DFT results

Q: What does r2SCAN give for an O atom (bonded to 3 In and 1 Zn; 2.66 Å from the defect) at an O vacancy (charge 0; the missing O was bonded to 3 In and 1 Zn; nearest metals In at 1.7 Å, Zn at 2.0 Å, In at 2.5 Å, In at 2.9 Å and In at 2.9 Å) in low-density a-InGaZnO4 (ρ = 5.53 g/cm³) (remark: not checked against measurements; a learned potential made the glass; with the core hole its sign may differ)?
A: The initial-state contribution to the O 1s binding energy shift from the average over O atoms in the defect-free film is 0.31 eV and the O 1s binding energy shift without final-state effects, relative to the same atom in the absence of the defect is 0.06 eV.

Q: What does HSE06 give for the Hf_Al defect in α-Al2O3 (R-3c, rhombohedral) (charge 0, spin 1/2, about C3 symmetry, nucleus: O with 4 Al at 1.86 to 1.98 Å, 3.3 Å from the atom with the most spin, mean of 3 alike)?
A: The p-orbital spin population in the atom's PAW sphere is 0.007 electrons.

Q: What does HSE06 give for an O vacancy near the interface of amorphous HfO2 on amorphous In3GaZn2O8 (1.2 Å into the amorphous HfO2 from interface 2, total charge +2, reaction: H in the O vacancy + H on a nearby anion → the vacancy + H2) (remark: one path at one site in one model; an end point may not be fully relaxed; may include a change elsewhere in the stack; not checked against measurements)?
A: The energy of the transition state relative to the final state is 0.34 eV.

Q: What does r2SCAN give for Ru interstitial in a-Ta40W35Si25 (seeded in the largest open-volume sites and relaxed, site-averaged) (remark: a learned potential made the glass)?
A: The net Bader charge on Ru in the relaxed resting position is -1.32 e, the Bader volume of Ru at its equilibrium site is 18.0 Å³, the magnetic moment of Ru at rest is 0.0 μB and the first-neighbour distance of the Ru atom at its local energy minimum is 2.34 Å.

Q: What does B2GP-PLYP-D3(BJ)//ωB97X-D3(BJ) give for the gas-phase dissociative ionization e⁻ + CF3OCH3 → CF3O⁺ (much stretched) + CH3 + 2 e⁻ (parent molecule: methyl trifluoromethyl ether) (remark: this method's mean absolute error is over its lab check's limit; DFT may falsely share the charge between the ion's pieces)?
A: The thermochemical threshold at 0 K is 16.80 eV.

Task: estimate the r2SCAN result for a nearest-neighbor F_O–V_O pair in monoclinic HfO2 (O sites with 4 Hf ligands, mean bond length 2.20 Å, and 3 Hf ligands, mean bond length 2.08 Å, net spin moment 1 μB when the charge is +2 and 0 μB when it is +1, metastable geometry at charge +2) (remark: the pair isn't bound at some charges).
Answer: mass-weighted structural difference ΔQ = (Σ mi ΔR_i²)^½ between charge states +2 and +1 2.84 amu^½ Å and largest atomic displacement between the +2 and +1 charge states 0.10 Å

Q: What does PW6B95-D3(BJ)//ωB97X-D3(BJ) give for the pre-reaction complex of the gas-phase protolysis ScCl3 + CH3OH → Sc(CH3O)Cl2 + HCl (S = 0) (remark: not checked against measurements)?
A: The H − H(separated reactants) at 298 K is -131.2 kJ mol⁻¹.

Q: What does rev-vdW-DF2 give for adsorbed MoF5 on Mo(110) with preadsorbed H at 10.7 atoms/nm² (periodic surface cell of 1.12 square nanometres) (remark: this method missed its lab check on clean surfaces; an adsorbed state may be short-lived; it may split as it lands)?
A: The adsorption energy relative to that on the clean surface (positive = destabilized) is 0.83 eV.

Task: estimate the B3LYP-D4/C-PCM with no outer waters result for aqueous [Zr(H3SiO4)(OH)4(H2O)]⁻ (distorted octahedral, singlet, ligand bound by 1 O, protonated at O ×3; ligand, in any protonation state: silicate).
Answer: d(Zr–O_ligand) 2.100 Å, length of the shortest Zr–OH bond 2.027 Å, length of the longest zirconium–hydroxide bond 2.126 Å and Zr–OH2 bond length 2.460 Å

Task: estimate the r2SCAN ΔSCF result for a Ga atom (with a share of the trapped electrons; neighbours O at 1.89, 1.91 and 1.94 Å; nearest metal Zn at 2.93 Å; 2.48 Å from the defect) at interstitial H (charge -1; as a hydroxyl; nearest metals Ga at 2.5 Å, In at 2.5 Å, In at 2.6 Å, In at 2.7 Å and Zn at 2.8 Å) in amorphous multicomponent oxide with In, Ga and Zn cations in a mole ratio of 1:1:4 (remark: not checked against measurements; a learned potential made the glass; it may ionize in a larger cell; metals trap two of the electrons, and in HSE06 such forms are almost never as stable as charge +1; includes a lasting rearrangement of the glass; without the cell's charged background, about 0.2 eV higher per unit of positive charge).
Answer: Ga 2p XPS binding energy shift vs. the mean over Ga atoms in the defect-free film -1.20 eV

Q: What does PBEsol at r2SCAN's lattice give for a nearest-neighbor C_Si–H_i pair in diamond cubic Si (Fd-3m, cubic) (charge -1, C3v symmetry, local vibrational mode: the 2nd highest of 4, a bend or wag of H across its bond to C, 2-fold degenerate)?
A: The ω_harm (64-site cell, 1 k-point) is 941 1/cm.

Q: What does B3LYP-D4/C-PCM give for the first transition state in the aqueous cleavage of the Si-Si bond of SiH2(SiH3)-SiH3 (a cluster model of silicon) by H2F3⁻ (3 further explicit waters, etchant at 1 mol/L, associative path; at this point: Si-F forms and 2 H transfers)?
A: The internuclear distance of the scissile Si–Si bond to the leaving group is 2.341 Å, the magnitude of the imaginary vibrational frequency is 124 1/cm, the forming Si–F bond distance is 2.119 Å and the bond angle between the attacking and departing groups is 87 deg.

Q: What does ωB97M-V/C-PCM//B3LYP-D4 give for the aqueous GeH(GeH3)(SiH3)-SiH3 + HF reaction (Ge–Si cleavage, SiGe cluster model) (3 additional explicit water molecules, 1 M etchant, direct pathway without adduct formation) (remark: this method missed its lab check)?
A: The ΔG of the reactant complex vs. separated reactants (25 °C) is 43.8 kJ mol⁻¹, the Gibbs free energy of the transition state (Ge–F formation, Ge–Si cleavage, 3 H transfers) relative to the separated reactants at 25 °C is 191.8 kJ mol⁻¹ and the G(product complex) − G(separated reactants) at 25 °C is 45.9 kJ mol⁻¹.

Q: What does ωB97X-D3(BJ) give for gaseous W(OH)4⁻ (doublet, anion of: tetrahydroxotungsten)?
A: The W(center)–O(ligand) distance is 1.970 Å, the smallest angle subtended at tungsten by two bonded oxygen atoms is 90 deg and the largest ∠O–W–O is 180 deg.

Q: What does r2SCAN+rVV10 give for a rutile-based superlattice of TiO2 and HfO2 layered parallel to the (001) plane (1 and 3 cation planes in turn, stress-free, space group Cmmm) (remark: not checked against measurements)?
A: The calculated bandgap is 3.00 eV.

Task: estimate the harmonic transition-state theory on rev-vdW-DF2 result for Ta(CH3O)4* → Ta(CH3O)3* + CH3O* on Al-terminated Al3Ta(110) (remark: this method missed its lab check on barriers).
Answer: log10 of the forward rate coefficient in s⁻¹ at 200 °C 3.3, log10 of the forward rate coefficient in s⁻¹ at 300 °C 5.3, log10 of the forward rate coefficient in s⁻¹ at 400 °C 6.6 and lg(k_rev/s⁻¹) at 300 °C, site-normalised, unit coverages 8.1

Q: What does B2GP-PLYP-D3(BJ)//ωB97X-D3(BJ) give for the loss of F⁻ from CFClI on gas-phase electron attachment to leave neutral CClI (remark: not checked against measurements)?
A: The thermochemical threshold at 0 K is 0.92 eV.

Q: What does ωB97M-V without VV10//ωB97X-D3(BJ) give for gaseous Hf(CH2tBu)Cl3 (name: trichloro(neopentyl)hafnium)?
A: The μ is 1.93 D.

Q: What does HSE06 on r2SCAN+rVV10 geometries give for La-doped polar orthorhombic ZrO2 (Pca2₁) with La on 6.25% of cation sites, compensating vacancies on 1.56% of O sites, and the dopants filling adjacent cation planes normal to b in turn (zero stress, Zr30La2O63 supercell, lowest-energy unconstrained polarization switching path found for 32 formula units)?
A: The calculated bandgap (at the transition state) is 5.24 eV.

Q: What does harmonic transition-state theory on r2SCAN+rVV10//rev-vdW-DF2 give for *CHCHCHCHC + *O → *CCHCHCHC + *OH on Ir(111) (remark: the same calculation in rev-vdW-DF2 missed its lab check on barriers; a much lower path may exist)?
A: The log10 of the forward rate coefficient in s⁻¹ per surface site at 200 °C, for unit coverages of the reactants is -2.7, the log10 of the forward rate coefficient in s⁻¹ per surface site at 300 °C, for unit coverages of the reactants is 0.1, the log10 of the forward rate coefficient in s⁻¹ per surface site at 400 °C, for unit coverages of the reactants is 2.1 and the lg(k_rev/s⁻¹) at 300 °C, site-normalised, unit coverages is -0.5.

Q: What does r2SCAN+rVV10 give for an antiparallel bilayer of SnS2 on GaSe with its upper layer shifted 5/12 of the cell's long diagonal from AbbA AcB stacking (sites lettered from the bottom, anions in capitals, strained to a common lattice, AbbA BaC is at 1/3) (remark: not checked against measurements)?
A: The total energy relative to the AbbA BaC-stacked bilayer is 8.73 meV per unit cell, the spacing of the atomic planes bounding the van der Waals gap is 3.248 Å and the electrostatic potential offset between vacuum plateaus (top minus bottom) is -64.0 mV.

Task: estimate the PBEsol result for the band of the N-H stretch of hydrogen-bonded NH bonded to three Al (one mode per cell) at the reacting site after the step N-H* + SiMe3(NMe2) → N-SiMe3* + HNMe2 on (10-10) surface of AlN with one NH2 group bonded to each outermost aluminum and one hydrogen atom to each outermost nitrogen (slab model with a cell area of 0.9 nm²) (remark: the product may have lower forms).
Answer: harmonic wavenumber 3060 1/cm

Task: estimate the r2SCAN+rVV10//rev-vdW-DF2 result for *CH3C(C)CH + *O → *CH3C(C)C + *OH on Ru(0001) (remark: the same calculation in rev-vdW-DF2 missed its lab check).
Answer: transition-state energy relative to the separately adsorbed reactants 1.86 eV

Task: estimate the LDA result for ZrO2 with the monoclinic P21/c structure, Ga acceptors on 6.25% of the cation sublattice, O-site vacancies (1.56%) providing charge compensation (polar-phase (111) in-plane lattice, ε∥ = +1%, this phase in its lowest-energy epitaxial orientation, single quasirandom Zr30Ga2O63 supercell) (remark: not checked against measurements).
Answer: direction-averaged clamped-strain static permittivity 21.2, static κ normal to the film at fixed strain, with the long axis about 55° and the 2-fold axis about 55° off the film normal and the normal in the obtuse angle 22.0, mean electronic dielectric constant 5.44, lowest eigenvalue of the clamped static dielectric tensor 19.8, intermediate principal value of the clamped static dielectric tensor 21.0 and largest principal static relative permittivity ε^S 22.7

Q: What does RPBE//rev-vdW-DF2 give for a (010)-oriented ScSi surface (Cmcm, orthorhombic) (outer planes as cut: Si/Si/Sc/Sc at depths of 0.0/1.6/2.2/4.4 Å, axes: 4.0 × 9.9 × 3.7 Å) (remark: not checked against measurements)?
A: The work function is 5.35 eV.

Q: What does PBEsol + defect scattering theory give for the Ga_Al defect in Al2Cu (I4/mcm, tetragonal) (remark: not checked against measurements)?
A: The orientationally averaged specific residual resistivity (dilute limit) is 0.343 μΩ cm per at.%.

Task: estimate the ωB97M-V without VV10//ωB97X-D3(BJ) result for gaseous CuCp(thf) (name: (cyclopentadienyl)(tetrahydrofuran)copper) (remark: not checked against measurements).
Answer: mean static electronic polarizability ⟨α⟩ 18.9 Å³

Task: estimate the PBEsol + Boltzmann transport with a constant mean free path result for Al2PtHf6 (P-62m, hexagonal) (r2SCAN-relaxed structure) (remark: the same calculation in r2SCAN missed its lab check; so anisotropic that a polycrystal's value can lie far from the mean).
Answer: ordinary Hall coefficient R0 at 295 K in a weak field parallel to a (negative for electron-like carriers) -2.17 ×10⁻¹⁰ m³/C, ordinary weak-field Hall coefficient at 295 K with the field along the c axis (negative for electron-like carriers) 14.5 ×10⁻¹⁰ m³/C and ordinary ⟨RH⟩ (295 K, B → 0, orientation average) 3.40 ×10⁻¹⁰ m³/C

Task: estimate the r2SCAN+rVV10 result for polar orthorhombic (Pca21) Hf0.5Zr0.5O2 with Ba on 3.12% of the cation sites and compensating vacancies on 1.56% of the O sites ((111) film at +3% biaxial strain, one quasi-random Zr16Hf15BaO63 cell, single domain, axis 1 the long one and 3 along the polarization as counted from fluorite).
Answer: clamped-ion elastic constant C33 402 GPa

Task: estimate the PBEsol on HSE06 geometries result for the P_N defect in β-Si3N4 (charge -1, spin 1/2, on the N site with 3 Si at a mean 1.74 Å, about C1 symmetry, nucleus: P with 3 Si at 2.08 to 2.18 Å, part of the defect, 2.18 Å from the atom with the most spin) (remark: this charge is never the stable one).
Answer: spin density integrated over the atom's Voronoi cell 0.007 electrons

Q: What does HSE06 ΔSCF on r2SCAN geometries give for a Zn atom (neighbours O at 1.92, 2.01, 2.05, 2.12 and 2.32 Å; nearest metal Zn at 3.03 Å; 2.64 Å from the defect) at interstitial H (charge +1; as a hydroxyl; nearest metals Zn at 2.3 Å, Zn at 2.6 Å, Zn at 2.7 Å, In at 2.8 Å and In at 2.8 Å) in amorphous In-Ga-Zn oxide (In:Ga:Zn = 4:2:3) (remark: not checked against measurements; a learned potential made the glass; without the cell's charged background, about 0.2 eV higher per unit of positive charge)?
A: The Zn 2p XPS binding energy shift vs. the mean over Zn atoms in the defect-free film is -0.03 eV.

Task: estimate the r2SCAN result for Sn substituting for Al at the Σ3 (112)[1-10] symmetric tilt grain boundary in CsCl-type RuAl (one solute atom per 0.87 nm²) (remark: not checked against measurements; the host has moments that may be an artifact).
Answer: Rice-Wang embrittlement energy per solute atom, signed negative for embrittlers and positive for cohesion enhancers, solute at its lowest-energy site on either fracture surface -1.47 eV, change in work of separation per unit area (solute at its most stable site on either fracture surface) -0.27 J m⁻² and energy to transfer the solute from a substitutional site in bulk RuAl to its most stable site on either fracture surface -1.55 eV